Relaxed structures from a DFT study of P on Si's site next to a vacancy of O in HfSiO4 (I41/amd)

They can include metastable forms, forms that only their symmetry keeps from distorting, and reference structures, such as a clean host or a free molecule. Many lattices were held, and may come from another functional. Learned potentials proposed many of the starting structures, and made any amorphous part.

A supercell with the defect (30 Hf, 119 O, 1 P and 29 Si atoms, net moment 1 μB), relaxed in HSE06:
179
Lattice="9.8718 3.2906 8.9562 3.2906 -9.8718 -8.9562 -3.2906 9.8718 -8.9562" pbc="T T T"
O 0.006 0.432 -16.756
Si 0.008 1.649 -15.678
O 1.216 -1.643 -15.256
O 1.215 1.649 -14.59
Hf 3.293 1.643 -14.179
O 3.29 -0.434 -13.765
O -0.023 3.727 -13.09
Si 3.292 -1.648 -12.683
Hf -0.002 1.645 -12.688
O 2.082 -4.944 -12.276
O 2.075 1.644 -12.273
O 4.502 1.641 -12.275
O 2.079 -1.647 -11.598
O 4.508 -1.647 -11.604
Si 3.296 -4.939 -11.196
Si 3.289 1.641 -11.192
Hf -0.007 4.94 -11.195
O -0.004 0.429 -10.78
O 6.573 0.431 -10.78
O -0.007 2.859 -10.782
O 6.586 2.854 -10.784
O 3.304 -6.156 -10.12
O 3.296 -3.725 -10.114
O 3.288 0.427 -10.11
O 3.29 2.855 -10.112
Hf 3.296 -8.229 -9.708
Hf 3.29 -1.651 -9.696
Si -0.002 1.645 -9.701
Si 6.58 1.644 -9.698
Hf 3.287 4.934 -9.705
O 1.211 -1.667 -9.271
O 5.365 -1.647 -9.288
O -1.213 4.936 -9.287
O 1.211 4.931 -9.292
O 5.367 4.928 -9.295
O 5.371 -4.937 -8.621
O 1.212 1.642 -8.62
O 5.366 1.643 -8.618
O 7.793 1.645 -8.616
O -1.21 8.228 -8.615
Hf 3.292 -4.942 -8.211
Si 6.577 -1.648 -8.206
Hf 3.289 1.641 -8.207
Si 0.002 4.932 -8.206
Si 6.583 4.922 -8.218
O 3.302 -7.016 -7.807
O 3.29 -2.866 -7.792
O 3.283 -0.438 -7.791
O 3.288 3.718 -7.798
O 3.283 6.146 -7.808
O 6.58 -2.861 -7.125
O 6.58 -0.435 -7.123
O 0.002 3.718 -7.125
O 6.582 3.712 -7.131
O 0.002 6.145 -7.124
O 6.583 6.123 -7.116
Hf 6.581 -4.938 -6.716
Si 3.285 -1.652 -6.71
Hf 0 1.634 -6.716
Hf 6.582 1.638 -6.71
Si 3.287 4.937 -6.723
Hf 0.003 8.224 -6.712
O 2.08 -4.956 -6.312
O 4.505 -4.943 -6.3
O 2.077 1.64 -6.303
O 4.505 1.641 -6.304
O 8.66 1.646 -6.301
O 2.078 8.221 -6.299
O 4.504 8.207 -6.313
O 2.073 -1.663 -5.623
O 4.501 -1.645 -5.632
O 8.658 -1.648 -5.628
O 2.08 4.938 -5.634
O 4.506 4.948 -5.648
O 8.66 4.947 -5.648
Hf 6.583 4.939 -5.273
Si 3.285 -4.937 -5.225
Hf 6.58 -1.646 -5.219
Si 3.292 1.642 -5.223
Si 9.874 1.646 -5.219
Hf 0.002 4.928 -5.221
Si 3.299 8.225 -5.226
O 6.58 -6.152 -4.812
O 6.58 -3.724 -4.811
O 0.001 0.4 -4.805
O 6.586 0.434 -4.807
O 0.003 2.839 -4.816
O 6.585 2.863 -4.813
O -0.001 7.009 -4.808
O 3.295 -3.723 -4.143
O 9.87 -3.729 -4.148
O 3.289 0.429 -4.14
O 9.874 0.432 -4.138
O 3.297 2.859 -4.145
O 9.87 2.861 -4.139
O 3.316 7.019 -4.134
O 3.287 9.44 -4.144
Si 6.578 -4.938 -3.731
Hf 3.294 -1.65 -3.726
Hf 9.873 -1.649 -3.731
Si 0.003 1.625 -3.734
Si 6.586 1.652 -3.729
Hf 3.297 4.937 -3.734
P 6.58 7.981 -3.7
O 1.209 -1.679 -3.317
O 5.369 -1.642 -3.321
O 7.795 -1.645 -3.318
O 1.218 4.935 -3.323
O 5.37 4.971 -3.344
O 7.796 4.971 -3.344
O 5.363 -4.939 -2.651
O 7.792 -4.94 -2.651
O 1.218 1.637 -2.654
O 5.371 1.649 -2.649
O 7.798 1.65 -2.643
O 5.397 8.323 -2.624
O 7.765 8.322 -2.624
Si 6.583 4.972 -2.259
Hf 9.872 -4.941 -2.247
Si 6.581 -1.642 -2.237
Hf 3.295 1.645 -2.239
Hf 9.874 1.639 -2.228
Hf 3.295 8.231 -2.239
O 3.3 -2.857 -1.823
O 9.873 -2.868 -1.842
O 3.289 -0.433 -1.826
O 9.874 -0.439 -1.833
O 3.298 3.726 -1.831
O 3.298 6.153 -1.827
O 6.573 -2.86 -1.162
O 6.579 -0.427 -1.157
O 6.585 3.745 -1.179
O 6.582 6.173 -1.16
O 6.582 10.321 -1.114
Si 9.874 -1.658 -0.758
Si 3.293 -1.644 -0.741
Hf 6.586 1.655 -0.747
Si 3.294 4.938 -0.747
Hf 6.581 8.251 -0.722
O 11.089 -4.942 -0.339
O 2.084 1.643 -0.337
O 4.51 1.647 -0.334
O 8.662 1.626 -0.317
O 4.501 8.228 -0.33
O 8.651 -1.666 0.307
O 11.098 -1.668 0.307
O 4.506 -1.643 0.34
O 4.507 4.936 0.334
O 8.658 4.935 0.337
Hf 6.584 -1.647 0.745
Si 3.295 1.644 0.747
Hf 6.582 4.94 0.739
Si 9.872 1.632 0.774
Hf 6.583 11.522 0.755
O 6.585 0.43 1.162
O 6.59 2.859 1.154
O 6.581 7.011 1.168
O 6.582 9.441 1.176
O 3.294 0.431 1.831
O 3.292 2.857 1.828
O 9.873 2.855 1.842
O 9.872 0.442 1.893
Hf 9.874 -1.669 2.206
Si 6.587 1.645 2.24
Si 6.582 8.222 2.25
O 5.367 4.929 2.648
O 7.796 4.929 2.65
O 5.372 1.65 3.32
O 7.799 1.633 3.329
O 7.797 8.221 3.328
Si 6.581 4.93 3.728
Hf 9.872 1.61 3.763
O 9.871 -0.656 4.217
O 6.584 3.716 4.812
Hf 6.578 1.639 5.228
O 8.663 1.61 5.638
O 8.66 4.927 6.302
Si 9.872 1.629 6.728
O 9.873 2.86 7.789
